* α-Al2O3, tantalum-on-aluminum substitution (Ta_Al), charge +1, spin 1/2, about C1 symmetry, nucleus: O with 3 Al at 1.86 to 2.04 Å and 1 Ta at 2.09 Å, 2.09 Å from the atom with the most spin: r²SCAN on HSE06 geometries (remark: in a test radical the isotropic part was over 25% off the all-electron value) ¹⁷O isotropic hyperfine coupling constant -9.38 MHz, ¹⁷O anisotropic hfi parameter (A∥ − a)/2 -4.84 MHz
* ferroelectric LiNbO3 [R3c], manganese-on-lithium substitution (Mn_Li): DFT-HSE06 (remark: this charge state isn't settled) shortest Mn–O bond length, q = 0 2.07 Å, magnitude of the Mn displacement from its lattice site for defect charge 0 0.05 Å, shortest Mn–O bond length, q = -2 2.05 Å, magnitude of the Mn displacement from its lattice site for defect charge -2 0.06 Å
* α-cristobalite SiO2(101) with a single-silanol density of 4.9 nm⁻², reaction O-Ta(NtBu)(NEtMe)2* + H2O → O-Ta(NtBu)(NEtMe)(OH)* + HNEtMe (co-reactant's ligand exchange; following O-H* + Ta(NtBu)(NEtMe)3 → O-Ta(NtBu)(NEtMe)2* + HNEtMe; the grafted Ta is bonded to one O of the surface), A_cell = 1.63 nm²: transition-state theory on r²SCAN+rVV10 (remark: this method missed its lab check on barriers; a higher saddle may lie on the way; a lower path may exist; the products lie above the transition state; the reference surface relaxed to a lower form) log10 reaction rate (s⁻¹ per free site, from the gas, 1 Torr, 100 °C) 4.2, log10 reaction rate (s⁻¹ per free site, from the gas, 1 Torr, 200 °C) 3.4, log10 reaction rate (s⁻¹ per free site, from the gas, 1 Torr, 300 °C) 3.0, log10 reaction rate (s⁻¹ per free site, from the gas, 1 Torr, 400 °C) 2.6, log10(k_f/s⁻¹) at 100 °C starting from the adsorbed pre-reaction complex 6.4, log10(k_f/s⁻¹) at 200 °C starting from the adsorbed pre-reaction complex 7.5
* a-In–Ga–Zn–O with cation ratio In:Ga:Zn = 2:1:2, In atom (neighbours O at 2.02, 2.13, 2.14, 2.16 and 2.42 Å; nearest metal Zn at 3.17 Å), non-defective cell, melt-quench realization 7: LAK ΔSCF on r²SCAN geometries (remark: not checked against measurements; a learned potential made the glass) In 3d core-level binding energy shift relative to the In average in the defect-free film 0.15 eV
* antipolar Pbca phase of ZrO2 with Tm substituted on 6.25% of the cation sites and 1.56% of the O sites vacant for charge compensation, σ = 0, single SQS configuration, Zr30Tm2O63: r²SCAN+rVV10 (remark: not checked against measurements) total energy difference with respect to the polar Pca2_1 polymorph -9.4 meV per formula unit
* amorphous In-Zn oxide (In:Zn = 1:3), O atom (bonded to 2 In and 1 Zn; 2.64 Å from the defect) at an O vacancy holding two H (charge 0; as two H on metals; the missing O was bonded to 3 In and 1 Zn; nearest metals In at 1.7 Å, Zn at 2.3 Å, In at 2.4 Å, In at 2.7 Å and In at 3.6 Å): HSE06 on r²SCAN geometries (remark: such values missed their lab check; a learned potential made the glass) C_Q(¹⁷O) -3.04 MHz
* reaction Al(N(CH3)2)(Cp)* → Al(Cp)* + N(CH3)2* on Al/Cu-terminated η2-CuAl(001) (axes b < c < a): r²SCAN+rVV10//rev-vdW-DF2 (remark: this method puts whole depositions too far uphill) surface reaction energy ΔE, each adsorbate in its own cell 0.83 eV
* amorphous Ga2O3, Ga atom (bonded to 5 O at 1.89 to 2.01 Å), defect-free, quenched sample 5: r²SCAN with semicore states (remark: such values missed their lab check; a learned potential made the glass) ⁷¹Ga quadrupole coupling C_Q (eQV_zz/h) 6.7 MHz
* clean bixbyite-type In2O3(111), etch step CCl4(g) → CCl3 (near the surface, with no covalent bond to it) + Cl (on 2 In), where the CCl3 is held as a cation (CCl4 breaking its C-Cl bond), A_cell = 1.78 nm²: transition-state theory on rev-vdW-DF2//r²SCAN+rVV10 (remark: not checked against measurements) log10 reaction rate (s⁻¹ per free site, from gas, 1 Torr, 250 °C) 3.0, log10 reaction rate (s⁻¹ per free site, from gas, 1 Torr, 600 °C) 2.8, log₁₀[k(25 °C)/s⁻¹] for reaction from the adsorbed complex 3.5, log₁₀[k(250 °C)/s⁻¹] for reaction from the adsorbed complex 7.6, log₁₀[k(600 °C)/s⁻¹] for reaction from the adsorbed complex 9.7
* 4H-CSi, complex formed by a vanadium-on-silicon substitution and a chlorine-on-carbon substitution, on h-site C and h-site Si, spin moment 2 μB for charge 0 and 3 μB for charge -1, metastable state at charge 0: r²SCAN + one-dimensional multiphonon theory with HSE06 coupling (remark: the spin is unsure; depends on the cell's size; such values missed their lab check badly, and real capture can be far faster) electron capture cross section by direct multiphonon emission at 300 K for the defect in charge state 0 3.2e-14 cm²
* reaction Ni(EtCp)2* → Ni(cyclo[C(CHCH3)CHCHCHCH])(EtCp)* + H* on Al-terminated NiAl(100): harmonic transition-state theory on r²SCAN+rVV10//rev-vdW-DF2 (remark: the same calculation in rev-vdW-DF2 missed its lab check on barriers; a bond is so stretched that an adsorbate may be little more than its pieces) log10 k_b (s⁻¹ per site, unit coverages) at 300 °C -23.4
* bimolecular gas-phase exchange GeH3Cl + AlH3 → GeH4 + AlH2Cl: ωB97M-V//ωB97X-D3(BJ) ratio of the Eckart tunneling-corrected to the uncorrected rate constant for the highest TS at 100 °C 1, ratio of the Eckart tunneling-corrected to the uncorrected rate constant for the highest TS at 200 °C 1, ratio of the Eckart tunneling-corrected to the uncorrected rate constant for the highest TS at 300 °C 1, ratio of the Eckart tunneling-corrected to the uncorrected rate constant for the highest TS at 400 °C 1
* one NO molecule on free-standing monolayer h-BN with a ten-atom hole (two fused rings) whose 8 rim atoms each carry one H, the relaxed defect's two sides differ, and one is called the upper, at the transition state for passing through: r²SCAN+rVV10 harmonic wavenumber ν̃ of the highest-frequency guest mode (rigid membrane) 1948 cm-1, 2nd highest harmonic wavenumber of the guest with the sheet frozen 139 cm-1, guest harmonic frequency ω (mode 3 in descending order, sheet held stationary) 104 cm-1
* amorphous InGaZnO4 with 6.9 OH per nm², reaction O-H* + AlEt3 → O-AlEt2* + C2H6 (first ligand exchange), 1.16 nm² cell: RPBE//r²SCAN+rVV10 (remark: r2SCAN+rVV10 missed its lab check on barriers; one patch of a glass that a learned potential made) energy barrier relative to the adsorbed reactants 0.29 eV, saddle-point energy relative to the reactant asymptote -0.04 eV, reverse barrier from the adsorbed products 2.02 eV
* gas-phase dissociation W(vtms)(CO)4⁻ (rearranged) → W(vtms)(CO)3⁻ (rearranged) + CO, vtms: vinyltrimethylsilane: ωB97M-V//ωB97X-D3(BJ) (remark: not checked against measurements) dissociation energy at 0 K 1.53 eV
* an O vacancy with added N near the interface of amorphous HfO2 on amorphous SiO2 (model 2), 1.0 Å into the amorphous HfO2 from interface 1: DFT-r2SCAN (remark: one site in one model; a lower structure may be missing; not checked against measurements) N binding energy at fixed charge state q = +2 (free-atom reference, positive = bound) 2.22 eV, energy required to remove the N atom to a free atom, with the Fermi level at midgap of amorphous HfO2 5.45 eV